compound; symmetry; system; theory; remark; result
HgZn₂S₂Te; P3m1; -; r²SCAN+D3(BJ)+SOC; -; atomic volume 24 A^3/atom
CaLaAsS; R3m; -; PET-OMAD-S (machine-learned potential); -; atomic volume 26 A^3/atom
Sr₂PtH₄; I4/mmm; (001) biaxial strain, ε = -2%; r2SCAN; without LO-TO splitting; top zone-centre optical mode 2061 cm-1
YSc₄InN₆; P3̄m1; -; vdW-DF-C09; doubtful: it includes the strain energy of another functional's geometry; formation enthalpy -2.0 eV per atom
Ca₄BiSe₂I; I4/mmm; -; HSE06; -; calculated minimum direct band gap 1.854 eV
SbRh₃; Pm3̄m; -; r²SCAN+SOC; -; formation enthalpy -0.3 eV per atom
Co₆In₂CN; Fm3̄m; -; WC; -; magnetic moment per atom 0.5 μ_B/atom
LiBaAs; P6₃/mmc; -; r2SCAN; -; "theoretical density 4.447 g/cm^3; average nearest-neighbor distance 2.934 Å; lattice constant a 4.621 Å; unit cell dimension c 8.852 Å; mean bond length between the Ba site and its 12 nearest neighbours 3.466 Å"
NbWAl; Imma; -; LDA; doubtful: it includes the strain energy of another functional's geometry; formation enthalpy -0.1 eV per atom
Rb₂PtF₄Cl₂; I4/mmm; -; r²SCAN-L; doubtful; hole effective mass (harmonic mean over directions) 2.296 mₑ
NbPd; P4/mmm; -; LDA; -; formation enthalpy -0.3 eV per atom
Hf₂ZrIr₆Pt₃; C2/m; (001) biaxial strain, ε = +1.5%; HSE06; -; calculated electronic band gap 0.0 eV